Calculated properties

PET-OMat-S (machine-learned potential) run on RhCs2Br5 (P4/mmm) finished: volume = 40.0 Å³/atom
rev-vdW-DF2 run on Y2ScTi3Pt3 (Amm2) (remark: doubtful: it includes the strain energy of another functional's geometry) finished: formation energy = -0.85 eV/atom
GFN1-xTB (tight binding) run on Si6Ge5C (P31m) finished: volume = 20.5 Å³/atom
MS-PBEl run on CrIr5 (P4/mmm), Ru substituting for Ir (site 2 of 3), 1 in 45 finished: density of states within about 0.4 eV of the Fermi level = 0.908 states/eV per atom
HSE06 hybrid DFT run on AgSbSe (Pnma) finished: calculated band gap = 0.64 eV
HISS run on NiZrGe (P4/nmm) finished: density of states within about 0.4 eV of the Fermi level = 0.311 states/eV per atom
r2SCAN meta-GGA run on ZnPd3Mg2 (P4/mmm), (110) surface, 6.3 Å thick finished: mean distance to the nearest neighbour = 2.638 Å, distance between the film's outermost nuclei = 4.509 Å, shortest distance between two atoms = 2.522 Å
DFT (PBEsol) run on Na2SiN2 (C2/m) finished: volume = 15.4 Å³/atom
DFT (PBEsol) run on CuAsSe (Pnma), silicon on the arsenic site (Si_As), 1 of 8 replaced finished: substitution energy = -0.20 eV
HSE06 hybrid DFT run on Bi2GaZr6 (P-62m), neutral zirconium-on-bismuth antisite (Zr_Bi), 27-atom cell, chemical potentials of the pure elements (remark: doubtful: it includes the strain energy of another functional's geometry) finished: formation energy = 3.56 eV
HSE06 hybrid DFT run on Sn2Mg2PAs3 (C2), nitrogen on the phosphorus site (N_P), 1 of 4 replaced (remark: doubtful: it includes the strain energy of another functional's geometry) finished: substitution energy = 0.92 eV
TM run on NdTeCl (P4/nmm) finished: magnetic moment = 1.00 μB/atom
r2SCAN meta-GGA run on NiCoSi2 (P21), (100) surface, 8.8 Å thick finished: density of states within about 0.2 eV of the Fermi level = 0.625 states/eV per atom
r2SCAN meta-GGA run on AlRuSrO6 (P312) finished: largest spin moment on one atom = 0.616 μB
HISS run on SnCdRb2Te4 (I-42m), (100) surface, 13.1 Å thick (remark: doubtful: it includes the strain energy of another functional's geometry) finished: surface energy = 0.17 J/m2
r2SCAN-L run on Ca2VO3 (Immm) finished: largest spin moment on one atom = 2.468 μB